CaPt4Ge2 (space group P42/mnm) by r2SCAN -> cell length a 7.842 Å, c 3.928 Å
rhombohedral Ti4VC2N3 (space group R3m, No. 160), Sn substitutional on Ti (site 1 of 4), 1 in 16 by r2SCAN -> cell length a 3.012 Å, c 36.96 Å, average distance from the dopant site to its 6 nearest neighbors 2.191 Å, change in average atomic volume 1.711 %